crystal; space group; system; theory; remark; result; lab value
ordered W0.375Mo0.625N; P-3m1, trigonal; at 6 GPa; r2SCAN meta-GGA; -; average DOS within approximately ±0.4 eV of the Fermi level 0.347 states/eV per atom; -
Fe2Si5; P4/mmm, tetragonal; +3% biaxial strain in the (001) plane, other dimensions held; GGA-PBE; doubtful: the differences between the cells may be largely numerical noise or rounding; average DOS within approximately ±0.4 eV of the Fermi level 0.463 states/eV per atom; -
Ru6Ir; P-3m1, trigonal; at 3 GPa; GGA-PBEsol; -; average DOS within approximately ±0.4 eV of the Fermi level 0.810 states/eV per atom; -
MnFePdNi9; P4mm; -; SCAN; -; "average DOS within approximately ±0.4 eV of the Fermi level 0.751 states/eV per atom; spin polarization near the Fermi level -58.06 %; max. atomic spin moment m_s 3.617 μ_B"; -
Fe2Ga; Cmmm; -; GGA-PBE; -; "average DOS within approximately ±0.4 eV of the Fermi level 0.731 states/eV per atom; max. atomic spin moment m_s 2.124 μ_B"; -
cubic perovskite strontium ferrate(IV); -; spins alternating (111) planes; GGA-PBE; -; "average DOS within approximately ±0.4 eV of the Fermi level 0.318 states/eV per atom; max. atomic spin moment m_s 2.791 μ_B"; SrFeO3 (cubic perovskite, Pm-3m): ordered moment 2.7 μB (for Fe, spiral order, near-stoichiometric oxygen)
PdNi2GeSi2; P4mm; at 4 GPa; rVV10; -; average DOS within approximately ±0.4 eV of the Fermi level 0.289 states/eV per atom; -
NbW2MoSe8; Pmm2, orthorhombic; -2% uniaxial strain along [001]; rev-vdW-DF2; doubtful: the average over energy may be far from the value at the Fermi level itself, and can even change the other way; average DOS within approximately ±0.4 eV of the Fermi level 0.276 states/eV per atom; -
NbW3Se8; Imm2, orthorhombic; -1% biaxial strain in the (010) plane; PBE+D3(BJ); doubtful; average DOS within approximately ±0.4 eV of the Fermi level 0.273 states/eV per atom; -
ditungsten carbide (W2C); Pbcn, orthorhombic; -; GGA-PBE; -; average DOS within approximately ±0.4 eV of the Fermi level 0.486 states/eV per atom; -
TiTaAl2; C2/m, monoclinic; -0.75% uniaxial strain along [010]; DFT-LDA; -; average DOS within approximately ±0.4 eV of the Fermi level 0.622 states/eV per atom; -
NbZrAlN3; I4mm, tetragonal; on the lattice of NbZrCrN3; r2SCAN meta-GGA; -; average DOS within approximately ±0.4 eV of the Fermi level 0.280 states/eV per atom; -